We ran DFT (r2SCAN) on the neutral hydrogen interstitial in TiSb2 in No. 140 (24-atom cell) and found that its DOS within ~0.4 eV of EF is 0.377 states/eV per atom.

When a freestanding sheet of ordered InSe0.5S0.5 in No. 12 (2 layers) is calculated with PBE0@PBE, the ionization energy is 6.37 eV.

We ran DFT (r2SCAN) on ordered TiSi0.5Ge0.5(010) in No. 12 (3.7 Å film) and found that its DOS within ~0.2 eV of EF is 1.048 states/eV per atom.

In experiments on bulk Ga2O3 (β, C2/m), the smallest direct gap is 4.9 eV (ARPES). When β-Ga2O3(100) in No. 12 (6.0 Å film) is calculated with DFT (PBE), the computed lowest direct bandgap is 2.275 eV.

We ran DFT (PBE) on VWGe2Si2(010) in No. 65 (8.0 Å film) and found that its computed energy band gap is 0.00 eV.

We ran DFT (PBEsol) on SnGeSi22 in No. 1 and found that its E_form is 0.03 eV atom⁻¹.

We ran EAM (force field) on CoPdNi2 in No. 12 (remark: without LO-TO splitting) and found that its highest phonon wavenumber at q = 0 (without LO–TO splitting) is 284 1/cm.

We ran DFT (PBE) on Pb8TeSSe6 in P2/m and found that its cell volume per atom is 30.9 Å³/atom.

When manganese on the silicon site (next to 1 Ge and 3 Si) in ordered Si0.5Ge0.5 in No. 160 (under +2.4% of biaxial strain in the (0001) plane ({111} on the underlying cubic axes), 25% Mn) is calculated with DFT (PBEsol), the cell parameter a is 8.044 Å, the unit cell dimension c is 9.284 Å, the average distance from the dopant site to its 4 nearest neighbors is 2.392 Å and the relative change in mean atomic volume is -2.647 %.

We ran DFT-LDA on In substituting for Tl in antiperovskite Y3TlC in Pm-3m (1 in 8) (remark: doubtful: it includes the strain energy of another functional's geometry) and found that its substitution energy is -0.07 eV.

When GeSn2N4(010) in No. 11 (8.3 Å film) is calculated with DFT (r2SCAN), the average nearest-neighbor distance ⟨dNN⟩ is 1.898 Å, the distance between the top and bottom atomic planes of the slab is 7.257 Å and the min. internuclear distance is 1.734 Å.

We ran PBEsol+D3 on Cd6Se5S in No. 157 and found that its mixing enthalpy with respect to P63mc CdSe and P63mc CdS is 0.842 meV/atom.

We ran DFT (PBE) on the neutral cobalt vacancy (site 2 of 2) in RuCoNi2Ge4 in No. 6 (32-atom cell) and found that its DOS within ~0.4 eV of EF is 0.414 states/eV per atom, its spin polarization near the Fermi level is -5.38 %, its cell spin magnetic moment is 0.419 μB and its highest spin magnetic moment among all atomic sites is 0.235 μB.

When InSe(010) in No. 58 (5.5 Å film) is calculated with DFT (PBEsol), the E_surf is 0.43 J m⁻².

When epsilon-Cu3Sn(100) in No. 59 (6.4 Å film) is calculated with DFT (r2SCAN), the DOS within ~0.2 eV of EF is 0.376 states/eV per atom.

We ran MACE-MPA-0 (machine-learned potential) on CrTaC2 in No. 166 and found that its compression modulus is 280 GPa.